Simulation summary

Y$_4$PAsBiSb (P2/m); PBEsol; mean density of states in a window of roughly ±0.2 eV centred on E$_F$: 0.180 states/eV per atom; Voigt–Reuss–Hill shear modulus: 43.13 GPa; Hill Young's modulus E$_H$: 108.4 GPa; ν (Hill average): 0.256; polycrystalline longitudinal sound velocity: 4.555 km s⁻¹; transverse elastic wave velocity in the polycrystal: 2.608 km s⁻¹